Within hybrid DFT (HSE06), tetragonal Mg4VO5 (I4/m) is found to have a calculated smallest direct gap of 3.25 eV, a theoretical density of 4.01 g/cm³ and an E_hull (compound itself excluded from the hull) of 8 meV per atom.
triclinic Li2Mo3S4 (P1) was studied in HSE06, with r²SCAN's spin-orbit correction, where its calculated band gap Eg in the photovoltaic cell equals 2.12 eV.
hexagonal CaGa2 (P63/mmc) (no spin) was studied in DFT (r2SCAN), where its shear modulus μ equals 48.2 GPa and its elastic modulus (E) equals 112 GPa.
Within DFT (r2SCAN), orthorhombic Y2Rh3Al9 (Cmcm) is found to have an average volume per atom of 16.6 Å^3/atom.
Within DFT (r2SCAN), HfTaN (P4/nmm) is found to have a net magnetization of 0.00 μB per atom.
Within the RPA on formation and cohesion (on r²SCAN's orbitals), hexagonal ordered Zr0.5Ti0.5B2 (P6/mmm) is found to have a cohesive energy E_coh from ACFDT-RPA of 6.52 eV atom⁻¹.
C40 TaGe2 was studied in DFT-PBEsol, where its ΔHf equals -0.32 eV atom⁻¹.
Mn2GaC MAX phase (P63/mmc) was studied in DFT (r2SCAN), where its noncollinear (NCL) energy gain ΔE vs. the lowest collinear (CL) state equals 0.0 meV per magnetic atom, its energy gain of noncollinear order at fixed geometry equals 0.0 meV per magnetic atom, its noncoplanar energy gain ΔE vs. the lowest collinear or coplanar spin arrangement equals 0.0 meV per magnetic atom, its stabilisation energy of the lowest-energy order found (collinear or non-collinear) with respect to the candidate's own magnetic order equals 0.0 meV per magnetic atom, its net magnetisation per magnetic atom with non-collinear spins allowed equals 0.00 Bohr magnetons and its magnetization allowing for noncollinear spins equals 0.00 T.
Within PBEsol+DMFT at 600 K with a fixed double counting, rhombohedral Ni2Sb3 (R-3c) is found to have a magnetic-ion contribution to the states at the poorer edge of the DMFT gap (0 if there is no gap or a wide band sets it) of 0.00 %.
Within DFT (r2SCAN), orthorhombic Sc2Fe3Ga4 (Fmmm) is found to have an average volume per atom of 15.4 Å^3/atom.
trigonal ordered K1.5Na0.5FeO4 (P-3m1) was studied in r²SCAN+U, where its theoretical density equals 2.92 g/cm³ and its E_hull (compound itself excluded from the hull) equals 89 meV per atom.
cubic Gd4CoCd (F-43m) was studied in r²SCAN+DMFT at 600 K with a fixed double counting, paramagnetic, where its PM-state E_gap (DMFT) equals 0.0 eV, its DMFT mass enhancement equals 1.03, its Sommerfeld coefficient γ per formula unit from DMFT equals 9.5 mJ/(mol K²), its largest instantaneous local magnetic moment along one axis from DMFT equals 1.39 Bohr magnetons and its largest screened local moment along one axis from paramagnetic DMFT equals 0.00 Bohr magnetons.